DFT results

Task: estimate the r2SCAN+U result for Ce2Ge3O9 [P-1].
Answer: energy separation to the next valence band of the same spin 0.01 eV and energy spacing ΔE between the α- and β-spin valence-band tops 2.66 eV

Q: What does r2SCAN give for Fr3MnH6 [Fm-3m]?
A: The interband ε_2 at 0.5 eV is 10, the interband ε_2 at 0.75 eV is 3.3, the interband ε_2 at 1 eV is 0.00, the interband ε_2 at 1.25 eV is 0.03, the interband ε_2 at 1.5 eV is 0.06 and the interband ε_2 at 2 eV is 0.53.

Task: estimate the r2SCAN result for W3Mo4 [I4/mmm].
Answer: interband ε_2 at 3 eV 25 and interband ε_2 at 5 eV 26

Task: estimate the r2SCAN+rVV10 result for SrSn3S4 [Pm].
Answer: bulk modulus B_0 42 GPa